Calculated properties

DD-PBE0 + transition-state theory with r²SCAN prefactors run on H_i in a-In-Ga-O (In:Ga = 1:1), mean over samples (remark: a learned potential made the glass; the activation energy is too high, to judge by measurements) finished: log10(D [cm²/s]) (q = +1, T = 100 °C) = -20.5, log10(D [cm²/s]) (q = +1, T = 200 °C) = -16.3, log10(D [cm²/s]) (q = +1, T = 300 °C) = -13.6, log10(D [cm²/s]) (q = +1, T = 400 °C) = -11.8
harmonic transition-state theory on optB88-vdW//rev-vdW-DF2 run on CNH2* dissociation into NH2* and C* on the Si-terminated CoSi2(111) surface (remark: the same calculation in rev-vdW-DF2 missed its lab check on barriers; the surface itself rearranges) finished: lg(k_rev/s⁻¹) at 300 °C, site-normalised, unit coverages = 3.5
r²SCAN-D4//rev-vdW-DF2 run on solid Cu(C7H10)(C5F7O2) (C7H10 has SMILES C=C(C)C#CCC, C5F7O2 has SMILES O=C(C(F)=C([O-])C(F)(F)F)C(F)(F)F), molecular crystal, space group P21/c, 4 formula units per primitive cell (remark: the same calculation in rev-vdW-DF2 missed its lab check on differences between like compounds) finished: static energy of sublimation ΔE_sub, phonons and molecular vibrations excluded = 110.0 kJ/mol, subl. enthalpy (298 K) = 105.0 kJ/mol, D4 dispersion contribution to the static sublimation energy = 63.3 kJ/mol
rev-vdW-DF2 run on PtSe2 monolayer on a polar CuInP2Se6 monolayer, √3×√3 on 1×1 cells, rotated by 30°, the polar layer strained to fit, the polar layer's dipole away from PtSe2, which lies on its side without the Cu (remark: not checked against measurements) finished: E_VBM(PtSe2) − E_VBM(polar layer) = 0.297 eV, valence band edge Ev of PtSe2 referenced to the vacuum level beneath the polar layer = -5.283 eV
r2SCAN meta-GGA run on melt-quenched amorphous InGaZnO4 (quench rate 270 K/ps), In atom (bonded to 4 O and 1 H; to 5 O without the defect; 1.94 Å from the defect) at an O vacancy holding one H (charge +1; as H on metal; the missing O was bonded to 2 In and 1 Ga; nearest metals Ga at 1.5 Å, In at 2.2 Å, In at 2.7 Å, Ga at 3.5 Å and Ga at 3.6 Å) (remark: not checked against measurements; a learned potential made the glass; without the cell's charged background, about 0.2 eV higher per unit of positive charge; with the core hole its sign may differ) finished: In 1s binding energy shift in the initial-state approximation, relative to the In mean in the pristine film = 0.19 eV, initial-state In 1s core-level binding energy shift relative to the same atom in the defect-free structure = 0.45 eV
HSE06 hybrid DFT run on monoclinic Zr2NiP [P21/m], r2SCAN structure, axes b < a < c finished: ρλ product (constant mean free path, from the direction-averaged conductivity) = 21.4 ×10⁻¹⁶ Ω m²
CCSD(T)//ωB97X-D3(BJ) run on gas-phase bond fission of WFCl yielding WCl + F (remark: not checked against measurements; includes a large, rough spin-orbit shift; a ground state's spin is unsure) finished: dissociation energy at 0 K = 6.02 eV
scalar-relativistic CCSD(T) run on an isolated pair of neutral Cl and Pt atoms, lowest electronic state found, head-on collision, by centre-of-mass energy (remark: not checked against measurements; lacks spin-orbit coupling, which matters here) finished: r_min(E = 1 eV) = 1.687 Å, r_min(E = 3 eV) = 1.626 Å, r_min(E = 10 eV) = 1.490 Å, r_min(E = 30 eV) = 1.302 Å, r_min(E = 100 eV) = 1.059 Å